Calculated properties

Calculations on HfBr2 adsorbed on Hf/N-terminated HfN(100) with rev-vdW-DF2 yield a nearest surface N distance from adsorbate Hf of 2.08 angstrom, a shortest Hf(adsorbate)–Hf(surface) bond length of 3.11 angstrom, a nearest surface Hf distance from adsorbate Br of 2.84 angstrom and a length of the Hf–Br bond in the adsorbed state of 2.59 angstrom.